First-principles data

Compound; Space group; Case; Method; Remark; Result
amorphous In-Zn oxide (In:Zn = 1:5); -; "O atom (neighbours Zn at 1.90 Å (which has 4 O), Zn at 2.02 Å (3 O), In at 2.10 Å (6 O), In at 2.37 Å (4 O); 3.08 Å from the defect) at an O vacancy holding one H (charge -1; as H on metal; the missing O was bonded to 4 Zn; nearest metals Zn at 1.9 Å, Zn at 1.9 Å, Zn at 2.0 Å, Zn at 2.5 Å and In at 3.0 Å)"; LAK on r2SCAN geometries; "such values missed their lab check; a learned potential made the glass; it may ionize in a larger cell; metals trap two of the electrons, and in HSE06 such forms are almost never as stable as charge +1"; "C_Q(¹⁷O) 2.67 MHz; asymmetry parameter of the nuclear quadrupole interaction 0.66"
amorphous Ga-Zn-O with Ga:Zn = 2:1; -; "Ga atom (bonded to 4 O; 2.49 Å from the defect) at interstitial H (charge +1; as a hydroxyl; nearest metals Ga at 2.3 Å, Ga at 2.5 Å, Ga at 2.5 Å, Ga at 2.7 Å and Zn at 2.8 Å)"; DFT-r2SCAN; "not checked against measurements; a learned potential made the glass; includes a lasting rearrangement of the glass; without the cell's charged background, about 0.2 eV higher per unit of positive charge; with the core hole its sign may differ"; "initial-state Ga 1s core-level binding energy shift relative to the Ga average in the defect-free film 0.03 eV; defect-induced initial-state shift in the Ga 1s binding energy of the same atom 0.24 eV"
bixbyite yttria; -; O interstitial, overall spin moment 1 μB when the defect charge is +1, 0 μB when it is 0; DD-r2SCAN; "from an extrapolated curve; such barriers missed their lab check, and real ones can be far lower"; electron capture barrier from Marcus theory (initial charge state +1) 2.21 eV
subsurface F interstitial at the Si-terminated PtSi(011) surface; -; axis order b < a < c, 1.3 nm⁻² of F, most stable site (depth ≤ 2.37 Å); rev-vdW-DF2; this method missed its lab check on pure metals; "E_abs of F (gas ref. HF − 0.5 H2, exothermic negative) 1.41 eV; ΔE relative to on-surface F 3.22 eV"
hydroxylated α-Al2O3(1-102), with 4.1 terminal OH and 4.1 bridging OH per nm², after adsorbing 0.8 HF per nm²; -; reaction HF(g) → HF(surface, split or whole), simulation cell with a 1.22 nm² cross-section parallel to the surface; HSE06//r2SCAN+rVV10; "not checked against measurements; the starting surface has a lower form"; mean ΔE_rxn from zero up to this coverage -2.30 eV
MgAl2O4 (amorphous); -; one H2 molecule, at one cell's bottleneck, in a ring of 4 Al and 4 O atoms, centred 1.66 Å from the nearest atom of the undisturbed glass, closest contact H to O 1.93 Å; r2SCAN+rVV10; "not checked against measurements; a learned potential made the glass; bonds of the glass change; a lower path may be missing"; "gas permeation barrier, taken as the maximum insertion energy along the easiest path through the glass with respect to the free gas 2.17 eV; activation energy for diffusion, from the most stable site to the top of the easiest path through the glass 1.98 eV; permeation-barrier zero-point correction ΔE_ZPE 0.24 eV"
Al(111) (clean surface); -; ordered monolayer of the carboxylic acid C3H6O2 (R-COOH → RCOO* + ½ H2, R = ethyl), molecular coverage 4.15 nm⁻², 2 per periodic cell; optB88-vdW on rev-vdW-DF2 geometries; "not checked against measurements; a thicker slab binds a little more weakly"; per-molecule reaction energy ΔEr (from the uncoated surface and gaseous reactant, ΔEr < 0 favorable) -2.12 eV
gaseous BCl(NMe2); -; name: chloro(dimethylamido)boron; binary-encounter-Bethe (BEB) theory on G0W0 levels//ωB97X-D3(BJ); not checked against measurements; "total electron-impact ionization cross section at 70 eV 13.6 Å²; total electron-impact ionization cross section at 100 eV 13.1 Å²; total electron-impact ionization cross section at 200 eV 10.3 Å²; total electron-impact ionization cross section at 500 eV 5.95 Å²; total electron-impact ionization cross section at 1000 eV 3.59 Å²"
cubic PtAl2 (platinum dialuminide); Fm-3m; vacancy-mediated Na diffusion, substitutional on the Al site, paired with V_Al; DFT-r2SCAN; -; "Q_Bader(Na), lowest-energy state 0.78 e; magnetic moment of Na in the lowest-energy state 0 μB; defect relaxation volume in the ground state 2.4 Å3; minimum Na-Pt distance in the ground state 2.62 angstrom; minimum Na-Al distance in the ground state 3.04 angstrom"
MgO; Fm-3m; Li on Mg's site next to N on O's site, charge 0, spin 1, about C2v symmetry; r2SCAN on HSE06 geometries; "such values missed their lab check; not corrected for spin contamination"; "axial ZFS DSS from the spin-spin interaction alone 37814 MHz; absolute value of the rhombic ZFS parameter E (spin-spin part) 214 MHz"
reaction of the SiCN model cluster Si(CH2SiH3)(OH)2-NHSiH3 with two molecules of HF in water that breaks the Si–N bond; -; associative mechanism, 3 additional explicit waters, preformed etchant complex at 1 mol/L; r2SCAN-D4/SMD//B3LYP-D4; this method missed its lab check; "free energy of the pre-reaction complex with respect to the isolated reactants at 25 °C 14.2 kJ/mol; ΔG of TS1 for Si-F bond formation at 25 °C with respect to the separate reactants 38.4 kJ/mol; G(adduct intermediate) − G(separated reactants) at 25 °C -4.7 kJ/mol; G(TS2) − G(separated reactants) for the Si–N bond-breaking step at 25 °C -1.9 kJ/mol; Gibbs free energy of the product complex relative to the separated reactants at 25 °C -52.5 kJ/mol"
elementary reaction Si3H8* → SiH3SiH2SiH2* + H* on Si-terminated WSi2(112) (tetragonal phase) at a preadsorbed Si coverage of 9.6 nm⁻²; -; 1.24 nm² of surface per periodic cell; optB88-vdW//rev-vdW-DF2; "not checked against measurements; the surface itself rearranges"; energy change of the surface reaction, each species adsorbed on its own -0.75 eV